Computed values

| Formula | Symmetry | System | Theory | Surface energy γ [J/m²] |
|---|---|---|---|---|
| CoNiCu | C2/m | (100) surface, 18.3 Å film | EAM (force field) | 1.92 |
| TiNbN2 | P-6m2 | (11-20) surface, 5.8 Å film | DFT-PBEsol | 2.89 |